PBEsol0 run on Nb1 O10 Ta1 V2 in P1 (remark: doubtful: it includes the strain energy of another functional's geometry) finished: excess enthalpy over a mechanical mixture of Cm NbVO5 and Cm TaVO5 = 1.934 meV/atom